Calculated properties

compound & system & functional & remark & adsorption energy (negative if bound) [eV] \\
\hline
adsorbed NH on the hydroxylated (-111) surface of monoclinic ZrO2, with 4.5 bridging OH groups per nm² & coverage 0.75 per nm², intact & HSE06-D3//r2SCAN+rVV10 & not checked against measurements & -2.18 \\